## In₂NP in P3m1, no. 156, uniaxial [1-100] strain of -0.8%
PBE+D3 results
volume: 20.7 Å³ per atom

## V₃Fe₃Co₂ in P-4m2, no. 115
PET-OMat-S (machine-learned potential) results
volume: 11.8 Å³ per atom

## B₃NPAs in P3m1, no. 156
r2SCAN results
volume: 10.5 Å³ per atom

## ordered PbZr₀.₅Ti₀.₅O₃ in P4/mmm, no. 123, external pressure of 9 GPa
r2SCAN results
volume: 12.8 Å³ per atom